Computed values

formula  system  theory  remark  initial-state zinc 1s core-electron binding energy minus its mean value in the film without defects [eV]  initial-state Zn 1s core-level shift (CLS) from the same atom's binding energy in the pristine structure [eV]
a-InGaZnO4 at a low density of 4.75 g/cm³  Zn atom (bonded to 4 O; 3.16 Å from the defect) at an O vacancy holding one H (charge +1; as H on metal; the missing O was bonded to 2 Ga and 1 Zn; nearest metals Zn at 2.0 Å, Ga at 2.5 Å, Ga at 3.3 Å, In at 3.6 Å and In at 3.7 Å)  DFT-r2SCAN  not checked against measurements; a learned potential made the glass; includes a lasting rearrangement of the glass; without the cell's charged background, about 0.2 eV higher per unit of positive charge; with the core hole its sign may differ  -0.32  0.30